First-principles data

Formula & Space group & Case & Functional & Result \\
\hline
CuSr & Pm-3m & - & r2SCAN+rVV10 & calculated density 4.86 g/cm³; energy relative to competing phases 169 meV per atom; cohesive energy 2.92 eV atom⁻¹; electronic density of states at the Fermi level N(EF) 0.77 per eV per atom \\
BiGa7Mg4N16Sn4 & I-4 & - & HSE06 with spin-orbit coupling & Rashba character of the spin texture around the conduction band minimum in HSE06 0.00 %; valence-band-edge valley splitting calculated with HSE06 0.000 meV; difference between the minimum direct gap and the fundamental gap (HSE06+SOC) 1.41 eV \\
AlAsSeZn & R3m & - & HSE06 & theoretical Eg (direct) 2.36 eV; theoretical SOC-corrected band gap 2.25 eV; calculated density 4.44 g/cm³; energy relative to competing phases 4 meV per atom \\
CdCu2S2SiTe2 & Fmm2 & - & r2SCAN & total magnetic moment per atom 0.00 μ_B/atom \\
O3PbZr & Amm2 & - & DD-r2SCANH with spin-orbit coupling & bandgap difference (lowest direct − fundamental, DD-r2SCANH) 0.30 eV \\
CuS16Se15Y16 & P1 & - & r2SCAN & total magnetic moment per atom 0.00 μ_B/atom \\
Co3Hf2Ni4 & C2/m & (001) surface & r2SCAN & work function φ 4.64 eV \\
Bi2O9W2 & Pbcn & - & r2SCAN+rVV10 & calculated density 8.95 g/cm³; energy relative to competing phases -5 meV per atom; cohesive energy 5.69 eV atom⁻¹ \\